First-principles data

Compound, Symmetry, Functional, Birefringence, Refractive index
TiWO5, P-1, "r2SCAN+U, of the electrons alone, at long wavelengths", 0.234, 2.433
AuAlTe2, I-42d, "HSE06+D3, of the electrons alone, at long wavelengths", 0.035, 3.036